DFT (r2SCAN) gives a Sr-on-Hf substitution in ordered Hf0.5Zr0.5O2 (Pc, no. 7) (ferroelectric orthorhombic phase with alternating (001) planes of Hf and Zr, q = 0) (remark: such values missed their lab check) an initial-state ΔBE(O 1s) vs. defect-free crystal (single atom at r = 2.9 Å from defect center) of 0.34 eV, an initial-state ΔBE(O 1s) vs. defect-free crystal (single atom at r = 3.4 Å from defect center) of 0.13 eV, an initial-state ΔBE(O 1s) vs. defect-free crystal (single atom at r = 3.5 Å from defect center) of 0.17 eV, an initial-state ΔBE(O 1s) vs. defect-free crystal (single atom at r = 4.1 Å from defect center) of 2.74 eV and an initial-state ΔBE(O 1s) vs. defect-free crystal (single atom at r = 4.7 Å from defect center) of 0.46 eV.